DFT results

r2SCANh gives a neutral Va_In center (site 7 of 8) in In8P7Sb in R3m (48-atom cell) (remark: doubtful) a net spin moment of the cell of 0.500 μB and a largest spin moment on one atom of 0.083 μB.

r²SCAN predicts that a WTaN2(010) slab in Cmc2_1 (8.7 Å film) has a mean distance to the nearest neighbour of 2.134 Å, a distance between the film's outermost nuclei of 7.077 Å and a shortest distance between two atoms of 2.058 Å.

GGA-PBEsol gives a MoZrN2(010) slab in Pnma (6.1 Å film) a surface energy of 2.51 J/m².

HSE gives a neutral Va_P center (site 1 of 6) in In7P6Sb in P1 (28-atom cell, from the pure elements) (remark: doubtful: it includes the strain energy of another functional's geometry) a formation energy of 3.11 eV.

HSE gives a Ga_Ag center in 2H-silver aluminum oxide (1 in 8) a theoretical widest gap near the Fermi level of 0.735 eV and a theoretical gap between filled and empty levels of 0.735 eV. When undoped AgAlO2 (β, cristobalite type) is measured, the band gap is 2.95 eV.

GGA-PBEsol predicts that the (110) surface of Hf4RuZn3 in P4/mmm (9.2 Å film) has a surface energy of 1.97 J/m².

GGA-PBEsol predicts that Ca substituting for Zn in rock-salt ZnO in Fm-3m (6.25% Ca) has a theoretical widest gap near the Fermi level of 0.955 eV and a theoretical gap between filled and empty levels of 0.955 eV. Experiment gives undoped ZnO (P63mc) a band gap of 3.25 eV (direct).

DFT-LDA predicts that AlIn4P5 in I-4m2 has an elastic constant C13 of 57.48 GPa, an elastic constant C33 of 102.5 GPa, an elastic constant C44 of 47.10 GPa, a Poisson's ratio (Hill average) of 0.290, a Vickers hardness (empirical estimate) of 5.389 GPa and a longitudinal speed of sound in a polycrystal of 5.220 km/s.

GGA-PBEsol gives IrGe4 in Ccce a formation energy of -0.15 eV per atom.

DFT-LDA gives a freestanding sheet of SnZrS2Se2 in C2/m (2 layers) a density of states within about 0.2 eV of the Fermi level of 0.240 states/eV per atom.

LAK predicts that a Pb_Ga center (site 3 of 4) in Al4Ga4NP7 in P1 (1 in 8) (remark: doubtful: the moment doesn't fit the electron count, so bands are partly filled on this k-mesh) has a theoretical widest gap near the Fermi level of 0.849 eV and a theoretical gap between filled and empty levels of 0.000 eV.

r²SCAN predicts that a neutral Zn vacancy (9-fold site) in MgScZn3 in P21/m (40-atom cell) has a mean outward shift of the defect site's first shell of neighbours of -0.015 Å and a largest shift of a host atom of 0.235 Å.